adsorbate-free Rh(111) surface, ordered monolayer of the carboxylic acid C13H10O2 (R-COOH → RCOO* + ½ H2, R = biphenyl-4-yl), 3.22 molecules per nm², 1 per cell / optB88-vdW on rev-vdW-DF2 geometries (remark: not checked against measurements; noisy by about 0.05 eV) / Φ_bare 5.46 eV
zincblende Si₀.₅Ge₀.₅, point defect Ag_Si, an ordered alloy, charge -2, spin 1/2, about C1 symmetry, nucleus: Ge with 4 Si at 2.40 to 2.41 Å, 3.89 Å from the atom with the most spin / HSE06 (remark: the isotropic part lacks core polarization) / ⁷³Ge principal hyperfine coupling constant of smallest magnitude -11.4 MHz / intermediate-magnitude principal value of the ⁷³Ge hyperfine tensor -11.8 MHz / ⁷³Ge A-tensor eigenvalue of largest magnitude -17.2 MHz
monoclinic HfO2 (P21/c), La on Hf's site next to Zr on Hf's site, charge -1 / r2SCAN (remark: such values missed their lab check) / initial-state shift in O 1s core-electron binding energy (ΔCEBE) from its perfect-crystal value, for a single atom 0.8 Å from the defect center -0.52 eV / initial-state shift in O 1s core-electron binding energy (ΔCEBE) from its perfect-crystal value, for a single atom 2.4 Å from the defect center -0.19 eV / initial-state EB(defective) − EB(pristine) for O 1s, averaged over 2 atoms 2.5 Å from the defect center -0.47 eV / initial-state shift in O 1s core-electron binding energy (ΔCEBE) from its perfect-crystal value, for a single atom 2.9 Å from the defect center -0.14 eV / initial-state O 1s core-level binding-energy shift relative to the perfect crystal (single atom 3.0 Å from the defect center, lower value of the 2 inequivalent sites at that distance) -0.26 eV / O 1s BE shift vs. defect-free bulk in the initial-state approximation (single atom 3.0 Å from the defect centre, higher-valued of 2 environments at this distance) -0.20 eV
a 4-atom Rh cluster on bare α-MoO3(010), lowest form found, unreacted with the surface / rev-vdW-DF2 (remark: the same calculation in r2SCAN+rVV10 missed its lab check; includes a change of depth between the clusters) / splitting energy into 2-atom + 2-atom adsorbed clusters 0.60 eV